{"formula": "tetragonal SnSSe", "sg": "I4_1md", "case": "uniaxial strain ∥ [110]: +1.5%", "xc": "PET-MAD-S 1.6 (machine-learned potential)", "volume [A^3/atom]": 25.4}
{"formula": "orthorhombic indium aluminum gallium phosphide InAlGa2P4", "sg": "Amm2", "xc": "DD-r²SCANH", "calculated minimum direct band gap [eV]": 2.340}
{"formula": "tetragonal Ba-Zn-Ga compound BaZnGa3", "sg": "I4mm", "xc": "LDA", "heat of formation [eV atom⁻¹]": -0.44}
{"formula": "tetragonal cesium beryllium oxide Cs2BeO2", "sg": "I4/mmm", "xc": "HSE06", "volume [A^3/atom]": 24.7}